{"formula": "CaMnPt2O6", "sg": "P2/m", "case": "temperature: 300", "xc": "Boltzmann equation in PET-OMat, on a structure that the potential relaxed and DFT didn't", "coherence fraction κC/κL at 300 K (MLIP, BTE) [%]": 2.40, "Γ_4ph/Γ_total of heat-carrying modes (300 K, BTE, ML potential) [%]": 4.3, "thermal-conductivity-weighted median phonon mean free path at 300 K from the BTE with a machine-learning interatomic potential [nm]": 65.4, "MLIP lattice thermal conductivity in the a direction at 300 K from the phonon BTE [W/m-K]": 15.91, "BTE-calculated LTC along the b axis at 300 K using a machine-learning force field (MLFF) [W/m-K]": 9.24, "κph ∥ c (300 K, BTE, ML potential) [W/m-K]": 12.87}
{"formula": "half-Heusler TiNiGe", "sg": "F-43m", "case": "temperature: 300", "xc": "Boltzmann equation in PET-MAD, on a structure that the potential relaxed and DFT didn't", "coherence fraction κC/κL at 300 K (MLIP, BTE) [%]": 0.26, "Γ_4ph/Γ_total of heat-carrying modes (300 K, BTE, ML potential) [%]": 3.7, "thermal-conductivity-weighted median phonon mean free path at 300 K from the BTE with a machine-learning interatomic potential [nm]": 41.7, "MLIP lattice thermal conductivity in the a direction at 300 K from the phonon BTE [W/m-K]": 24.83, "BTE-calculated LTC along the b axis at 300 K using a machine-learning force field (MLFF) [W/m-K]": 24.83, "κph ∥ c (300 K, BTE, ML potential) [W/m-K]": 24.83}
{"formula": "NiAs2", "sg": "Pa-3", "case": "temperature: 300", "xc": "Boltzmann equation in PET-MAD, on a structure that the potential relaxed and DFT didn't", "coherence fraction κC/κL at 300 K (MLIP, BTE) [%]": 0.90, "Γ_4ph/Γ_total of heat-carrying modes (300 K, BTE, ML potential) [%]": 5.6, "thermal-conductivity-weighted median phonon mean free path at 300 K from the BTE with a machine-learning interatomic potential [nm]": 105.1, "MLIP lattice thermal conductivity in the a direction at 300 K from the phonon BTE [W/m-K]": 27.70, "BTE-calculated LTC along the b axis at 300 K using a machine-learning force field (MLFF) [W/m-K]": 27.70, "κph ∥ c (300 K, BTE, ML potential) [W/m-K]": 27.70}
{"formula": "CsAgIn2Te4", "sg": "C2/c", "case": "temperature: 300", "xc": "Boltzmann equation in PET-MAD, on a structure that the potential relaxed and DFT didn't", "coherence fraction κC/κL at 300 K (MLIP, BTE) [%]": 41.54, "Γ_4ph/Γ_total of heat-carrying modes (300 K, BTE, ML potential) [%]": 17.8, "thermal-conductivity-weighted median phonon mean free path at 300 K from the BTE with a machine-learning interatomic potential [nm]": 22.6, "MLIP lattice thermal conductivity in the a direction at 300 K from the phonon BTE [W/m-K]": 0.41, "BTE-calculated LTC along the b axis at 300 K using a machine-learning force field (MLFF) [W/m-K]": 0.35, "κph ∥ c (300 K, BTE, ML potential) [W/m-K]": 0.22}
{"formula": "Na2LiP7", "sg": "P-1", "case": "temperature: 300", "xc": "Boltzmann equation in PET-MAD, on a structure that the potential relaxed and DFT didn't", "coherence fraction κC/κL at 300 K (MLIP, BTE) [%]": 24.00, "Γ_4ph/Γ_total of heat-carrying modes (300 K, BTE, ML potential) [%]": 14.0, "thermal-conductivity-weighted median phonon mean free path at 300 K from the BTE with a machine-learning interatomic potential [nm]": 12.9, "MLIP lattice thermal conductivity in the a direction at 300 K from the phonon BTE [W/m-K]": 0.85, "BTE-calculated LTC along the b axis at 300 K using a machine-learning force field (MLFF) [W/m-K]": 0.68, "κph ∥ c (300 K, BTE, ML potential) [W/m-K]": 0.51}
{"formula": "LiMgAlF6", "sg": "R3", "case": "temperature: 300", "xc": "Boltzmann equation in PET-MAD, on a structure that the potential relaxed and DFT didn't", "coherence fraction κC/κL at 300 K (MLIP, BTE) [%]": 9.00, "Γ_4ph/Γ_total of heat-carrying modes (300 K, BTE, ML potential) [%]": 6.0, "thermal-conductivity-weighted median phonon mean free path at 300 K from the BTE with a machine-learning interatomic potential [nm]": 20.2, "MLIP lattice thermal conductivity in the a direction at 300 K from the phonon BTE [W/m-K]": 6.02, "BTE-calculated LTC along the b axis at 300 K using a machine-learning force field (MLFF) [W/m-K]": 6.02, "κph ∥ c (300 K, BTE, ML potential) [W/m-K]": 6.61}
{"formula": "YSi3O", "sg": "P-3m1", "case": "temperature: 300", "xc": "Boltzmann equation in PET-MAD, on a structure that the potential relaxed and DFT didn't", "coherence fraction κC/κL at 300 K (MLIP, BTE) [%]": 0.76, "Γ_4ph/Γ_total of heat-carrying modes (300 K, BTE, ML potential) [%]": 4.3, "thermal-conductivity-weighted median phonon mean free path at 300 K from the BTE with a machine-learning interatomic potential [nm]": 43.8, "MLIP lattice thermal conductivity in the a direction at 300 K from the phonon BTE [W/m-K]": 25.92, "BTE-calculated LTC along the b axis at 300 K using a machine-learning force field (MLFF) [W/m-K]": 25.92, "κph ∥ c (300 K, BTE, ML potential) [W/m-K]": 8.42}
{"formula": "Rb2Si2O5", "sg": "P-43m", "case": "temperature: 300", "xc": "Boltzmann equation in PET-MAD, on a structure that the potential relaxed and DFT didn't", "coherence fraction κC/κL at 300 K (MLIP, BTE) [%]": 13.35, "Γ_4ph/Γ_total of heat-carrying modes (300 K, BTE, ML potential) [%]": 10.6, "thermal-conductivity-weighted median phonon mean free path at 300 K from the BTE with a machine-learning interatomic potential [nm]": 11.6, "MLIP lattice thermal conductivity in the a direction at 300 K from the phonon BTE [W/m-K]": 1.41, "BTE-calculated LTC along the b axis at 300 K using a machine-learning force field (MLFF) [W/m-K]": 1.41, "κph ∥ c (300 K, BTE, ML potential) [W/m-K]": 1.41}